Computed values

Ga4BAs3Sb2 (R3m), neutral arsenic-site vacancy (site 1 of 3), supercell size: 40 atoms; r²SCAN+D3(BJ) (remark: doubtful: the moment doesn't fit the electron count, so bands are partly filled on this k-mesh); M_tot per cell 0.556 Bohr magnetons; highest spin moment of any atom 0.089 Bohr magnetons